* GaAgCuBO$_{4}$ in I$\bar{4}$, no. 82: HSE06 hybrid DFT (remark: doubtful: the cell and its end members may not have kept one structure) energy of mixing from Ag2GaBO4 and Cu2GaBO4 in the I-4 structure 6.666 meV/atom